DFT results

LAK on r2SCAN geometries gives an O atom (bonded to 2 In and 2 Zn; 2.94 Å from the defect) at interstitial H (charge -1; as H on metal; nearest metals Ga at 1.6 Å, Zn at 1.9 Å, Zn at 2.3 Å, In at 3.0 Å and Zn at 3.2 Å) in amorphous InGaZnO_x (In/Ga/Zn molar ratio 1/1/2) (remark: such values missed their lab check; a learned potential made the glass; usually not the lowest form at this charge; includes a lasting rearrangement of the glass) a ¹⁷O NMR quadrupolar coupling parameter C_Q of -1.83 MHz. rev-vdW-DF2 predicts that the reaction IrF6* + Al* → IrF5* + AlF* on Ir(111) (remark: this method puts whole depositions too far uphill) has an energy of reaction with all species adsorbed separately of -3.07 eV. HSE06-D3(BJ)//r2SCAN+rVV10 gives the reaction H* + H* → H2(g) (recombinative desorption) at neighbouring atoms of two dimers in one row (Si-H and Si-H) on otherwise clean Si0.5Ge0.5(001)-(2×1) coherently strained to Si (−2.0% strain) (slab model with a 2.36 nm² lateral cell) (remark: not checked against measurements; its electronic state is in doubt; one random arrangement of the alloy) a reaction energy ΔEr to the isolated products of 1.70 eV and a reaction energy ΔE before by-product desorption, products adsorbed of 1.79 eV. transition-state theory on optB88-vdW//r2SCAN+rVV10 gives the reaction [C6H6N]* + HfCl4 → Cl* + [C6H6N]HfCl3 at a full inhibitor layer of aniline (bound by aniline + OH* → C6H6N* + H2O; 4.2 per nm²), less one molecule per cell, on Cu2O(100) with 5.6×10¹⁴ cm⁻² bridging OH (copper native oxide model) (surface cell area 1.43 nm², p = 10 Pa) (remark: not checked against measurements; a surface atom is drawn up, over an unknown barrier; from a constrained structure, not a true saddle; the products lie above the transition state; with estimated vibrations) a log₁₀ of the net reaction rate per surface site (s⁻¹) at 150 °C, side reactions ignored of -2.3, a log₁₀ of the net reaction rate per surface site (s⁻¹) at 250 °C, side reactions ignored of 0.5 and a log₁₀ of the net reaction rate per surface site (s⁻¹) at 350 °C, side reactions ignored of 0.9. LDA predicts that Pca2₁ HfO2 with 6.25% Sm on cation sites, compensated by vacancies on 1.56% of O sites (mechanically free, single Hf30Sm2O63 SQS, monodomain, long axis as 1, polarization as 3, sign of P taken from the fluorite reference) (remark: not checked against measurements) has a piezoelectric modulus e33 of -1.53 C m⁻², a piezoelectric modulus e31 of -1.13 C m⁻², a piezoelectric modulus e32 of -1.39 C m⁻², a piezoelectric modulus e15 of -0.13 C m⁻² and a piezoelectric modulus e24 of 0.68 C m⁻². HSE gives interstitial Li in α-quartz SiO2 (space group P3221) (charge 0, spin 1/2, about C1 symmetry, nucleus: O with 2 Si at 1.61 to 1.75 Å and 1 Li at 1.86 Å, 1.75 Å from the atom with the most spin) (remark: this charge is never the stable one; its structure isn't quite that of the measured centre) a smallest-magnitude principal value of the ¹⁷O hyperfine tensor of -10.5 MHz, a ¹⁷O A-tensor eigenvalue of intermediate magnitude of -10.8 MHz, a ¹⁷O A-tensor eigenvalue of largest magnitude of -13.7 MHz and a core-polarisation term of the isotropic ¹⁷O HFCC of 0.25 MHz. r2SCAN+rVV10 predicts that a surface Ti atom (bonded to 5 N, and to F of the adsorbate; 0.1 Å above the adsorbate-free surface's top heavy atom) beside reacted hexafluoroacetylacetone (enol) (split into C5H2F5O2 (on Ti) and F (on Ti)) on clean TiN(100) (adsorption density 0.86 nm⁻²) (remark: other products may be lower) has a minimum bond distance r_min(Ti–N) of 2.11 Å, a distance from Ti to its farthest bonded N neighbor of 2.25 Å and a Ti(surface)-F(adsorbate) bond distance of 1.82 Å. rev-vdW-DF2 gives AlH2(acac) adsorbed on Al/Sc-terminated Al3Sc(111) (acac: acetylacetonate) (remark: this method missed its lab check) an Ead (negative = bound) of -1.77 eV and a formation energy referenced to solid Al and gas-phase CH4, H2O and H2 of 2.46 eV. r²SCAN gives interstitial Hf in Hf2Si (space group I4/mcm) (remark: not checked against measurements) an effective energy of formation of the defect at 300 °C, stoichiometric crystal of 7.60 eV. transition-state theory on ωB97M(2)//ωB97M-V predicts that the gas-phase reaction BMe2Et → BHMe2 + C2H4 (remark: not checked against measurements) has a decadic logarithm of k∞ in s⁻¹ at a temperature of 200 °C of -4.8, a decadic logarithm of k∞ in s⁻¹ at a temperature of 300 °C of -1.8 and a decadic logarithm of k∞ in s⁻¹ at a temperature of 400 °C of 0.3. r2SCAN-D4/SMD//B3LYP-D4 gives Si–Cl bond scission via acid hydrolysis with H3O⁺(aq) in the post-halogen-etch silicon model cluster SiH2(SiH3)–Cl (plus 3 explicit H2O, etchant conc. 1 M, proceeding associatively) (remark: this method missed its lab check; no saddle was found, so a constrained structure stands in for it; probably too high, as the hydronium must stay beside the bond) a relative Gibbs energy of TS1 (Si-O formation, 25 °C, separated reactants taken as zero) of 54.4 kJ/mol. HSE gives monoclinic (P21/c) Hf0.5Zr0.5O2 with Yb on 18.8% of the cation sites and compensating vacancies on 4.69% of the O sites (stress-free, one quasi-random Hf13Zr13Yb6O61 cell) (remark: not checked against measurements; the monoclinic phase is strongly distorted) an orientationally averaged ε∞ of 4.19. r2SCAN-D4//ωB97X-D3(BJ) predicts that the gas-phase dissociative electron attachment e⁻ + Si(O)MeF → Si(O)Me + F⁻ (remark: not checked against measurements) has a thermochemical threshold at 0 K of 3.00 eV. LAK on r2SCAN geometries predicts that an O atom (bonded to 1 In, 1 Ga and 1 Zn; 3.43 Å from the defect) at interstitial H (charge -1; as H on metal; nearest metals Ga at 1.6 Å, In at 2.4 Å, Zn at 2.9 Å, Ga at 2.9 Å and Ga at 3.0 Å) in amorphous InGaZnO_x (In/Ga/Zn molar ratio 1/3/6) (remark: such values missed their lab check; a learned potential made the glass; usually not the lowest form at this charge) has a ¹⁷O NMR quadrupolar coupling parameter C_Q of 5.48 MHz. ωB97X-D3(BJ) predicts that gaseous Ta(OH)3 (name: trihydroxotantalum) has a Ta Hirshfeld charge of 0.42 e and a Hirshfeld (stockholder) charge on each hydroxo group of -0.14 e. r2SCAN+rVV10 predicts that intralayer interstitial O in free-standing monolayer MoS2 (2H phase) (remark: the same atoms are lower as another defect; not checked against measurements) has a binding energy of the free neutral atom to the sheet (positive if bound) of 1.78 eV.